a photovoltaic cell's simulation (drift-diffusion, with HSE06's gap and AMSET on r2SCAN's bands) run on trigonal Al4Ga7As11 (P3m1, No. 156) finished: η_cell under lamp irradiation = 23.3 %, FF (lamp illumination) = 75 %, I_sc per watt of incident lamp light = 474 mA/W, V_oc under lamp light = 0.66 V
a photovoltaic cell's simulation (drift-diffusion, with HSE06's gap and AMSET on r2SCAN's bands) run on orthorhombic Mg2PbO4 (Imma, No. 74) finished: η_cell under lamp irradiation = 21.3 %, FF (lamp illumination) = 71 %, I_sc per watt of incident lamp light = 426 mA/W, V_oc under lamp light = 0.70 V